Simulation summary

crystal & space group & case & theory & density of states within about 0.4 eV of the Fermi level [states/eV per atom] \\
\hline
AlHf$_3$N & Cmcm & - & DFT-LDA & 0.528 \\
Sc6PtSe2 & P-62m & neutral Se interstitial, 27-atom cell & r2SCAN meta-GGA & 0.774 \\